Simulation summary

orthorhombic ordered In0.25Ga0.5Al0.25As (#25) by SOGGA → atomic volume 23.8 A^3/atom
orthorhombic Mn5Pt (#65) by DFT-PBEsol (remark: doubtful) → atomic volume 11.8 A^3/atom
monoclinic PbSnTeSe (#11) by DFT (r2SCAN) → atomic volume 30.9 A^3/atom
tetragonal Ti4RhPd (#123), (001)-plane biaxial strain: -2% by DFT-PBEsol → atomic volume 15.0 A^3/atom